Simulation summary

GGA-PBEsol predicts that tetragonal NbWMo6 (P4/mmm, no. 123) has a density of states within about 0.2 eV of the Fermi level of 0.523 states/eV per atom.